[DD-RSH-CAM] MgZnO2 (space group Pmc21), Ru on the Mg site, ordered alloy: maximum stable charge state, q_max = 3 e, lowest stable charge state q = 0.00 e